crystal & space group & functional & result & expt. \\
\hline
orthorhombic La$_3$CuAg$_2$ & Cmmm, orthorhombic & DFT-r2SCAN & Drude plasma frequency 4.30 eV; Fermi-surface rms average of v$_F$ 5.27 ×10⁵ m/s; electrical resistivity times electron MFP 14.4 ×10⁻¹⁶ Ω m²; lowest plasma frequency ω$_p$ 3.96 eV; highest plasma frequency ω$_p$ in any direction 4.48 eV; resistivity × MFP along the best axis 13.2 ×10⁻¹⁶ Ω m² & - \\
cubic Ni$_7$Zn$_6$Ge$_2$ & Fd-3m, cubic & DFT-r2SCAN & shear modulus 57.9 GPa; modulus of elasticity in tension 155 GPa; negative ratio of transverse to axial strain 0.34; volumetric mass density 8.58 g cm⁻³; incompressibility K 159 GPa; A$_U$ 2.0 & density 8.35 g/cm³ (filled Ni2Ti type, X-ray density, X-ray diffraction) \\